Computed values

compound & space group & system & functional & remark & result \\
\hline
adsorbed Rh monomer on clean θ-TaN(0001) (Ta-terminated) & - & - & RPBE & the same calculation in r2SCAN+rVV10 missed its lab check on metal adatoms & adsorption energy from the free atom (negative if bound) -6.205 eV \\
isolated slab with 6 metal-atom layers built from bulk P21/c ZrO$_{2}$ in the (001) orientation & - & H$_{2}$O adsorbed on both faces, 2 per 27 Å² on each & r2SCAN+rVV10 & this method missed its lab check & surface energy (mean of both faces, relative to the crystal and free H2O at 0 K) -0.05 J/m2; energy change from the bare film (per H2O taken up, negative if favorable) -1.573 eV \\
vacuum-separated Hf$_{0.5}$Zr$_{0.5}$O$_{2}$ (100) slab containing 8 cation planes and constructed from the tetragonal structure (space group P42/nmc) & - & uncapped, strained +3% along both in-plane axes, Hf and Zr each occupying every other cation plane, face indexed on a 3.6 × 3.6 × 5.2 Å lattice & r2SCAN on r2SCAN+rVV10 geometries & not checked against measurements; it may have no barrier to the lower form; only metastable & surface energy (mean of both faces, relative to the equally strained crystal) 1.72 J/m2; energy relative to the bulk monoclinic (P21/c) phase without strain 670.2 meV per cation; magnitude of the difference between its faces' vacuum levels 0.00 eV \\
Si$_{2}$H$_{6}$* dissociation to 2 SiH$_{3}$* on Mo(111) & - & - & r2SCAN+rVV10//rev-vdW-DF2 & the same calculation in rev-vdW-DF2 missed its lab check; it probably has a faster way to split & activation barrier from the adsorbed reactant 0.00 eV; energy of the transition state relative to the gas-phase reactant -2.30 eV \\
gallium arsenide & - & N interstitial (N$_{\mathrm{i}}$), in the lowest-lying minimum on its diffusion path & r²SCAN & this method missed its lab check & lowest principal value of the elastic dipole (positive if it expands the crystal) (charge 0) -3.0 eV; middle principal value of the elastic dipole (positive if it expands the crystal) (charge 0) 6.6 eV; highest principal value of the elastic dipole (positive if it expands the crystal) (charge 0) 11.8 eV \\
α-cristobalite SiO$_{2}$(101) surface with 4.9 single silanol groups per nm² & - & Cl atom (bonded to Nb; Cl-Nb 2.36 Å; one of 4 alike) of intact adsorbed NbCl5, θ = 0.61 nm⁻² & HSE06 ΔSCF on r2SCAN+rVV10 geometries & its lab check passed, but had no case like this & core-level Cl 2p3/2 binding energy (from the vacuum level of the adsorbate-free surface, calibrated to one measured line) 204.71 eV \\
cubic trinickel silicide & #221 & Si on Ni's site paired with interstitial Ni, most stable configuration found & RPBE + dilute-defect thermodynamics with r2SCAN vibrations & not checked against measurements; uses lower magnetic states in which it wasn't relaxed & log10 of the equilibrium concentration per lattice site at 400 °C (stoichiometric crystal) -22.8; log10 of the equilibrium concentration per lattice site at 400 °C (0.2 at.% excess Ni) -26.2; log10 of the equilibrium concentration per lattice site at 400 °C (0.2 at.% excess Si) -19.3 \\
gas-phase dissociative ionization e⁻ + SnEt2Cl → SnEt2 + Cl⁺ + 2 e⁻ & - & - & B2GP-PLYP-D3(BJ)//ωB97X-D3(BJ) & not checked against measurements & thermochemical threshold energy at 0 K 15.92 eV \\
Fe in place of Ti paired with a vacancy of O at the head-to-tail 90° domain wall on (101) in tetragonal PbTiO3 & - & charge +1, defect at (0.5, 0.5, 0.5) and (0.5, 0.5, 0) of the non-polar parent's cell, one defect per 89 Å² of wall & HSE06 on r2SCAN+rVV10 geometries & not checked against measurements; the periodic cell distorts the wall's potential step; uncorrected for its images' field, which can attract the wall & binding energy to the wall (positive if they attract) 0.295 eV; size of its energy difference between the two domains 0.173 eV \\
amorphous In-Ga-Zn-O (In:Ga:Zn = 1:3:2) & - & In atom (neighbours O at 2.08, 2.13 and 2.13 Å; nearest metal Ga at 3.01 Å; 1.65 Å from the defect) with the most spin in its sphere at an O vacancy (charge +1; the missing O was bonded to 2 In, 1 Ga and 1 Zn; nearest metals In at 1.7 Å, Ga at 1.8 Å, Zn at 2.6 Å, In at 2.6 Å and Ga at 3.7 Å) & r²SCAN & a learned potential made the glass; this form is never the stable one in HSE06 & net s spin on the atom (in its PAW sphere) 0.097 electrons; net p spin on the atom (in its PAW sphere) 0.087 electrons; net d spin on the atom (in its PAW sphere) 0.008 electrons \\
RuO$_{2}$* → RuO* + O* on Ru/Si-terminated RuSi(110) with the CsCl structure & - & - & RPBE//rev-vdW-DF2 & this method puts whole depositions too far uphill; the surface itself rearranges & reaction energy (each species adsorbed separately) 0.39 eV \\
Σ7 (111) twist grain boundary in fluorite CoSi2 & - & - & r²SCAN & not checked against measurements & grain boundary energy 1.186 J/m²; excess volume per area -0.06 Å \\